Simulation summary

r²SCAN run on Ba8In8O19 (Cm) finished: wavenumber of the most intense infrared band = 254 cm⁻¹, IIR of the strongest band = 2947 km/mol, total IR intensity = 24353 km/mol, highest infrared-active longitudinal optical mode frequency = 647 cm⁻¹
r²SCAN run on sodium metaborate (NaBO2) (R-3c) finished: wavenumber of the most intense infrared band = 1456 cm⁻¹, IIR of the strongest band = 1001 km/mol, total IR intensity = 2309 km/mol, highest infrared-active longitudinal optical mode frequency = 1561 cm⁻¹
r²SCAN+U and HSE06 run on LiCrMo2O8 (P-1) finished: wavenumber of the most intense infrared band = 650 cm⁻¹, IIR of the strongest band = 2801 km/mol, total IR intensity = 10990 km/mol, highest infrared-active longitudinal optical mode frequency = 1019 cm⁻¹
PBEsol+U run on infinite-layer CaCuO2 finished: wavenumber of the most intense infrared band = 601 cm⁻¹, IIR of the strongest band = 1380 km/mol, total IR intensity = 2638 km/mol, highest infrared-active longitudinal optical mode frequency = 662 cm⁻¹
r²SCAN run on Y4GeO8 (Pnma) finished: wavenumber of the most intense infrared band = 338 cm⁻¹, IIR of the strongest band = 1705 km/mol, total IR intensity = 9813 km/mol, highest infrared-active longitudinal optical mode frequency = 779 cm⁻¹
r²SCAN+rVV10 and r²SCAN run on Ag3InGa2Se6 (I-4) finished: wavenumber of the most intense infrared band = 242 cm⁻¹, IIR of the strongest band = 501 km/mol, total IR intensity = 1909 km/mol, highest infrared-active longitudinal optical mode frequency = 260 cm⁻¹
r²SCAN run on Cd5(BO3)3F (Cm) finished: wavenumber of the most intense infrared band = 1237 cm⁻¹, IIR of the strongest band = 4148 km/mol, total IR intensity = 12041 km/mol, highest infrared-active longitudinal optical mode frequency = 1350 cm⁻¹
r²SCAN run on P2Te2O9 (Cc) finished: wavenumber of the most intense infrared band = 960 cm⁻¹, IIR of the strongest band = 1674 km/mol, total IR intensity = 15499 km/mol, highest infrared-active longitudinal optical mode frequency = 1138 cm⁻¹
r²SCAN run on Ba3Ti2O7 (Fmm2) finished: wavenumber of the most intense infrared band = 319 cm⁻¹, IIR of the strongest band = 4171 km/mol, total IR intensity = 16867 km/mol, highest infrared-active longitudinal optical mode frequency = 657 cm⁻¹
r²SCAN+U and HSE06 run on Ni3Ti3Te2O16 (Cm) finished: wavenumber of the most intense infrared band = 315 cm⁻¹, IIR of the strongest band = 3042 km/mol, total IR intensity = 24738 km/mol, highest infrared-active longitudinal optical mode frequency = 788 cm⁻¹
r²SCAN+rVV10 and r²SCAN run on Sr3SnSe4 (Pmm2) finished: wavenumber of the most intense infrared band = 64 cm⁻¹, IIR of the strongest band = 384 km/mol, total IR intensity = 2135 km/mol, highest infrared-active longitudinal optical mode frequency = 200 cm⁻¹
r²SCAN run on chalcopyrite Ga2AsP (I-42d) finished: wavenumber of the most intense infrared band = 339 cm⁻¹, IIR of the strongest band = 299 km/mol, total IR intensity = 1056 km/mol, highest infrared-active longitudinal optical mode frequency = 383 cm⁻¹
r²SCAN+rVV10 and r²SCAN run on Ag2BeSnSe4 (I-4) finished: wavenumber of the most intense infrared band = 468 cm⁻¹, IIR of the strongest band = 898 km/mol, total IR intensity = 1907 km/mol, highest infrared-active longitudinal optical mode frequency = 484 cm⁻¹
r²SCAN+U and HSE06 run on AgMgCrF6 (P-31c) finished: wavenumber of the most intense infrared band = 440 cm⁻¹, IIR of the strongest band = 918 km/mol, total IR intensity = 2295 km/mol, highest infrared-active longitudinal optical mode frequency = 616 cm⁻¹
r²SCAN run on Sr5(AsO4)3F apatite finished: wavenumber of the most intense infrared band = 809 cm⁻¹, IIR of the strongest band = 2562 km/mol, total IR intensity = 9480 km/mol, highest infrared-active longitudinal optical mode frequency = 877 cm⁻¹
r²SCAN run on C-type thulium sesquioxide finished: wavenumber of the most intense infrared band = 292 cm⁻¹, IIR of the strongest band = 1621 km/mol, total IR intensity = 3704 km/mol, highest infrared-active longitudinal optical mode frequency = 622 cm⁻¹